First-principles data

The band of the C-C stretch of CH bonded to two C and Hf (mixed with the bend of CH bonded to two C and Hf; C-C stretch of CH3 bonded to C; the highest in wavenumber of 3 such; 2 modes per cell) at the reacting site after the step O-H* + Hf(MeCp)2Me(OMe) → O-Hf(MeCp)2Me* + MeOH on OH-terminated α-cristobalite SiO2(101) with 4.9 single Si-OH groups per nm² (A_cell = 1.6 nm²) was studied in r²SCAN+rVV10 (remark: such values missed their lab check in r2SCAN+rVV10; the product may have lower forms), where its intensity-weighted harmonic frequency ΣI_iω_i/ΣI_i equals 1520 cm^-1 and its harmonic wavenumber ν̃ of the deuterated analogue (D instead of H) equals 1476 cm^-1.